DFT results

According to r²SCAN ΔSCF on r²SCAN+rVV10 geometries, a surface Zr atom (bonded to 6 O, and to O of the adsorbate; 1.1 Å below the adsorbate-free surface's top heavy atom) beside intact adsorbed N2O on bare (-111) surface of monoclinic ZrO<sub>2</sub> (0.75 nm⁻² coverage) (remark: its lab check passed, but had no case like this; less sure for a transition metal in a compound) has a ΔE<sub>B</sub>(Zr 3d5/2) relative to the substrate line of 0.22 eV, an initial-state term of ΔE<sub>B</sub>(Zr 3d5/2) relative to the substrate line of 0.18 eV and a Zr 3d5/2 XPS shift due to final-state effects, measured from the substrate's own peak of 0.04 eV.